* Sr2CaAg2 [P4/mbm]: DFT-r2SCAN Ag–Ag nearest-neighbor distance 2.91 Å, Ca–Ag nearest-neighbor distance 3.35 Å, Sr–Ag nearest-neighbor distance 3.39 Å
* CsCd4P3 [P4/mmm]: r2SCAN+rVV10 Cd–P nearest-neighbor distance 2.61 Å, Cs–P nearest-neighbor distance 3.80 Å
* Y2Rh5CuSi2 [P4/mbm]: DFT-r2SCAN Rh–Si nearest-neighbor distance 2.39 Å, Rh–Cu nearest-neighbor distance 2.72 Å, Y–Si nearest-neighbor distance 2.73 Å
* ZnGa4Al [C2/c]: DFT-r2SCAN Ga–Al nearest-neighbor distance 2.68 Å, Ga–Ga nearest-neighbor distance 2.68 Å, Zn–Ga nearest-neighbor distance 2.68 Å
* Sr3ReO6 [P21/c]: DFT-r2SCAN Re–O nearest-neighbor distance 1.89 Å, Sr–O nearest-neighbor distance 2.43 Å
* K3Ca2NpO6 [C2/m]: DFT-r2SCAN Np–O nearest-neighbor distance 2.17 Å, Ca–O nearest-neighbor distance 2.39 Å, K–O nearest-neighbor distance 2.71 Å
* TiRhAl5 [P4/mmm]: DFT-r2SCAN Rh–Al nearest-neighbor distance 2.48 Å, Al–Al nearest-neighbor distance 2.77 Å, Ti–Al nearest-neighbor distance 2.81 Å
* Ni3Cr2Ti(PO4)6 [R3]: r2SCAN+U P–O nearest-neighbor distance 1.49 Å, Ti–O nearest-neighbor distance 1.85 Å, Ni–O nearest-neighbor distance 1.94 Å, Cr–O nearest-neighbor distance 2.02 Å
* Zr2TiNi3PdAs4 [Pm]: DFT-r2SCAN Ni–As nearest-neighbor distance 2.32 Å, Pd–As nearest-neighbor distance 2.48 Å, Zr–As nearest-neighbor distance 2.65 Å, Ti–As nearest-neighbor distance 2.70 Å
* Rb3Nb2S11 [P21/c]: r2SCAN+rVV10 S–S nearest-neighbor distance 2.08 Å, Nb–S nearest-neighbor distance 2.22 Å, Rb–S nearest-neighbor distance 3.24 Å
* Tl2HBr3 [C2/c]: r2SCAN+rVV10 H–Br nearest-neighbor distance 1.70 Å, Tl–Br nearest-neighbor distance 3.22 Å
* Cr2CAs [R-3m]: DFT-r2SCAN Cr–C nearest-neighbor distance 2.06 Å, Cr–As nearest-neighbor distance 2.59 Å
* Ca2PBr [R-3m]: r2SCAN+rVV10 Ca–P nearest-neighbor distance 2.82 Å, Ca–Br nearest-neighbor distance 3.18 Å
* CaLaC [C2/m]: DFT-r2SCAN C–C nearest-neighbor distance 1.35 Å, La–C nearest-neighbor distance 2.44 Å, Ca–Ca nearest-neighbor distance 3.87 Å
* Ra2MnZrO6 [Fm-3m]: r2SCAN+U Mn–O nearest-neighbor distance 1.97 Å, Zr–O nearest-neighbor distance 2.13 Å, Ra–O nearest-neighbor distance 2.90 Å
* C12H8CoN2O6 [C2/c]: r2SCAN+rVV10 H–C nearest-neighbor distance 1.08 Å, C–O nearest-neighbor distance 1.25 Å, N–O nearest-neighbor distance 1.32 Å, C–C nearest-neighbor distance 1.37 Å, Co–O nearest-neighbor distance 2.03 Å